crystal  space group  system  method  remark  density of states within about 0.2 eV of the Fermi level [states/eV per atom]
Ag3InMg2(11-20)  P-3m1  film 7.0 angstroms in thickness  LDA  doubtful  0.416
In2Ni2Sr  -  (001) thin film, thickness t ≈ 10 Å (ordered-cell indices)  HISS+SOC  -  0.522
AlAu2Ti5(100)  I4/mmm  film 8.0 angstroms in thickness  PBEsol  -  1.210
InSc2Zr(100)  I4/mmm  film 8.8 angstroms in thickness  LDA  -  1.795